First-principles data

formula & space group & case & functional & remark & interstitial S–vacancy binding energy without zero-point correction (positive = attractive) [eV] & E$_{bind}$(S_i–vacancy) incl. ZPE (attraction positive) [eV] \\
\hline
molybdenum mononitride & Pnma & S bound to the N vacancy, S next to 6 Mo and 6 N & r2SCAN meta-GGA & not checked against measurements; the small cell strains the interstitial, raising its energy & 4.33 & 4.33 \\